Computed values

When BaSr2SiO [P4/mmm] is calculated with r2SCAN+rVV10, the computed electronic band gap is 0.00 eV. We ran HSE on C10H8ClNO [P-1] and found that its computed electronic band gap is 3.88 eV. When Cs3Mn2InBr9 [P-3m1] is calculated with HSE, the computed electronic band gap is 0.00 eV. When Ba7Ga4As9 [Pmmn] is calculated with r2SCAN+rVV10, the computed electronic band gap is 0.00 eV. We ran r²SCAN on Ce3Pu2TaN6 [C2/m] and found that its computed electronic band gap is 0.00 eV. When Sr2ZnBiN [P4/mmm] is calculated with HSE, the computed electronic band gap is 0.00 eV. We ran HSE on KNaAgSb [P21/m] and found that its computed electronic band gap is 1.37 eV. We ran HSE on UHIBr [R3m] and found that its computed electronic band gap is 2.17 eV. We ran HSE on Sc3C2Br [P63/mmc] and found that its computed electronic band gap is 1.30 eV. When BaSb2S4 [P21/c] is calculated with r2SCAN+rVV10, the computed electronic band gap is 1.73 eV. When Fr3P2 [C2/c] is calculated with r2SCAN+rVV10, the computed electronic band gap is 0.00 eV. We ran r²SCAN on Pr3NbO7 [Cmcm] (remark: 4f levels left out) and found that its computed electronic band gap is 3.29 eV. We ran r²SCAN on MgZrGaAl [Pmmm] and found that its computed electronic band gap is 0.00 eV. We ran HSE on CsNa2Cl3 [Immm] and found that its computed electronic band gap is 6.16 eV. When C6H4Cl2CoN2 [Pnma] is calculated with HSE, the computed electronic band gap is 3.60 eV. We ran HSE on La2HBr3 [C2/m] and found that its computed electronic band gap is 0.40 eV.